Computed values

- Co3PtNi3 in P63/m, (0001) surface, 10.2 Å film: EAM (force field) surface formation energy 2.11 J/m2
- monoclinic ordered GaP0.5Sb0.25As0.25 in No. 6: DFT (LDA) formation energy -0.26 eV per atom